First-principles data

DFT-HSE06 gives MgCdSTe [P3m1] (-0.5% uniaxial strain along [0001]) a lowest zone-center optical phonon frequency (negative if imaginary) of 42.79 cm^-1.
DFT-r2SCAN gives In2Al3As3P2 [Imm2] (pressure: 4 GPa) a cell parameter a of 4.009 angstrom, a unit cell dimension b of 4.009 angstrom, a lattice parameter c of 28.39 angstrom, a mass density of 4.349 g/cm^3, an average nearest-neighbour interatomic distance of 2.430 angstrom and a shortest center-to-vertex distance in the P coordination polyhedron of 2.377 angstrom.
DFT-PBEsol predicts that KCdTlCl6 [P312] (remark: doubtful: two programs disagree under PBEsol) has a directional harmonic mean hole mass ⟨1/mh*⟩⁻¹ of 4.995 m_e.
DFT-r2SCAN gives TaNbCo2Si2 [P-4m2] (-1.5% biaxial strain in the (001) plane) a cell parameter a of 3.897 angstrom, a lattice parameter c of 5.658 angstrom, a mass density of 8.655 g/cm^3, an average nearest-neighbour interatomic distance of 2.408 angstrom, a shortest center-to-vertex distance in the Ta coordination polyhedron of 2.409 angstrom and a distance from tantalum to the furthest atom in its first coordination sphere of 2.409 angstrom.
DFT-r2SCAN gives VRuFe4 [F-43m] (remark: doubtful) an E_form of 0.0 eV per atom.
DFT-HSE06 predicts that Nb2TaMo3 [P4mm] has an E_form of -0.1 eV per atom.
DFT-r2SCAN predicts that Sn2CSi [R3m] has an E_form of 0.6 eV per atom.
DFT-r2SCAN predicts that CoIr3Sb4S4 [R3] has a calculated minimum vertical band gap of 1.534 eV.